Compound & Symmetry & Case & Functional & Result \\
\hline
InSn$_2$As$_2$ & R$\bar{3}$m & - & G0W0 from r2SCAN & hot-electron lifetime at 2 eV (G0W0) 11.6 fs; G0W0 electron inelastic mean free path at 2 eV 13.2 nm; G0W0 electron inelastic mean free path at 5 eV 2.7 nm; hot-hole lifetime at 2 eV (G0W0) 10.6 fs; inelastic mean free path (IMFP) of 2 eV holes from G₀W₀ 8.0 nm \\
ScTa2S6 & P-31m & - & G0W0 from r2SCAN & hot-electron lifetime at 2 eV (G0W0) 1.3 fs; G0W0 electron inelastic mean free path at 2 eV 0.3 nm; G0W0 electron inelastic mean free path at 5 eV 0.5 nm; hot-hole lifetime at 2 eV (G0W0) 5.8 fs; inelastic mean free path (IMFP) of 2 eV holes from G₀W₀ 1.9 nm \\
Ge2SbTe4 & R-3m & start: r²SCAN & G0W0 from r2SCAN & hot-electron lifetime at 2 eV (G0W0) 15.8 fs; G0W0 electron inelastic mean free path at 2 eV 8.3 nm; hot-hole lifetime at 2 eV (G0W0) 5.8 fs; inelastic mean free path (IMFP) of 2 eV holes from G₀W₀ 3.9 nm; G0W0 electron inelastic mean free path at 5 eV 2.1 nm \\
PtGa$_4$ & Im$\bar{3}$m & - & G0W0 from r2SCAN & hot-electron lifetime at 2 eV (G0W0) 5.3 fs; G0W0 electron inelastic mean free path at 2 eV 5.5 nm; G0W0 electron inelastic mean free path at 5 eV 2.1 nm \\